NbCoGe [P6$_3$mc, no. 186], (11$\bar{2}$0) facet, film 8.0 angstroms in thickness
functional: r²SCAN
work function: 4.50 eV

Ta$_3$W$_2$C$_5$ [Immm, no. 71], (010) facet, film 4.4 angstroms in thickness
functional: HSE06
work function: 3.42 eV

Pd4Au3 [Immm], (010) surface, 5.9 Å film
functional: HISS
work function: 5.25 eV

CaFe$_2$SiP, (100) slab, ≈8 Å thick, Ca → Y substitution at the outermost Ca sites
functional: r²SCAN
remark: doubtful: this method may have relaxed the cell to another structure than the given one
work function: 4.08 eV

Nb3Rh [Fm-3m], (110) surface, 4.5 Å film
functional: r²SCAN
work function: 4.31 eV

PtAg$_3$ [Pm$\bar{3}$m, no. 221], (311) facet, film 4.8 angstroms in thickness
functional: HSE03
remark: doubtful
work function: 4.34 eV

LaAu2GaSi [P4/nmm], (100) surface, 4.3 Å film
functional: r2SCAN+D3(BJ)
work function: 4.08 eV

V$_5$RhPt$_4$ [P4/mmm, no. 123], (110) facet, film 3.8 angstroms in thickness
functional: r²SCAN
work function: 4.67 eV

Nb$_{11}$W [Immm, no. 71], (001) facet, film 14.7 angstroms in thickness
functional: HSE06
work function: 3.48 eV

LaPdIn2, (001) film, about 11 Å thick, with Zn for the outermost In
functional: rev-vdW-DF2
work function: 3.99 eV

FeGaAl [I4mm, no. 107], (100) facet, film 12.1 angstroms in thickness
functional: LDA
remark: doubtful
work function: 4.48 eV

Ta8Co [I4/mmm], (110) surface, 20.3 Å film
functional: optB88-vdW
work function: 4.51 eV

Pd$_8$SnAs$_2$ [P$\bar{1}$, no. 2], (100) facet, film 13.4 angstroms in thickness
functional: PBEsol
work function: 4.85 eV

Ag5Al4 [I4/mmm], (100) surface, 8.7 Å film
functional: r2SCAN+rVV10
remark: doubtful
work function: 4.35 eV

In$_2$Ga$_2$S$_3$Te$_3$, $\mathrm{P_{S}}$ (site 1 of 3) in a sheet, substitution level 1/6
functional: r2SCAN+SOC
remark: doubtful
work function: 5.81 eV

V8Au [I4/mmm], (110) surface, 18.8 Å film
functional: r2SCAN+SOC
work function: 4.67 eV

AuAl [P4/nmm, no. 129], (001) facet, film 10.5 angstroms in thickness
functional: HSE06
work function: 4.13 eV

Sr$_3$As$_2$ [Immm, no. 71], (100) facet, film 9.1 angstroms in thickness
functional: GAM
work function: 2.97 eV

Sc$_2$Fe$_2$CSn$_2$ [C2/m, no. 12], (010) facet, film 6.7 angstroms in thickness
functional: vdW-DF
work function: 3.56 eV

MgZr$_2$N$_3$ [Pnma, no. 62], (001) facet, film 14.3 angstroms in thickness
functional: HSE06
work function: 2.33 eV

Ta$_2$RuPt [I4/mmm, no. 139], (100) facet, film 4.0 angstroms in thickness
functional: r²SCAN
work function: 4.26 eV

Si$_7$C [I$\bar{4}$2m, no. 121], (100) facet, film 12.9 angstroms in thickness
functional: LDA
work function: 4.89 eV

LaCoPdSb$_2$ [P4/nmm, no. 129], (110) facet, film 9.0 angstroms in thickness
functional: HSE12s
work function: 4.33 eV

ordered ScTe$_{0.5}$Se$_{0.5}$ [R$\bar{3}$m, no. 166], (11$\bar{2}$0) facet, film 13.8 angstroms in thickness
functional: HISS
work function: 3.06 eV

Y$_2$SbTe [P4/mmm, no. 123], (110) facet, film 9.2 angstroms in thickness
functional: PBEsol
remark: doubtful
work function: 3.32 eV

SrAu$_5$Zn [I$\bar{4}$m2, no. 119], (100) facet, film 10.7 angstroms in thickness
functional: r2SCAN-L
work function: 4.40 eV

Y5TiN6 [C2/m], (010) surface, 5.0 Å film
functional: HISS+SOC
remark: doubtful
work function: 2.24 eV

IrBiO$_4$, (001) slab, thickness: approx. 7 Å, indexing: ordered cell, substitution: Sb for outermost Bi
functional: r²SCAN
remark: doubtful
work function: 5.94 eV

Ta$_4$W$_4$Mo$_3$ [C2/m, no. 12], (110) facet, film 8.9 angstroms in thickness
functional: LDA
work function: 4.38 eV

Ca$_3$IrAl$_3$Si$_2$ [P$\bar{6}$2m, no. 189], (10$\bar{1}$0) facet, film 5.9 angstroms in thickness
functional: r²SCAN
work function: 3.27 eV

BaAg$_2$AlSe$_4$ [I222, no. 23], (100) facet, film 10.4 angstroms in thickness
functional: PBEsol+D3(BJ)
remark: doubtful: a label or description may not fit the structure that was computed
work function: 5.53 eV

TiNb4 [C2/m], (100) surface, 13.4 Å film
functional: HSE06
work function: 3.55 eV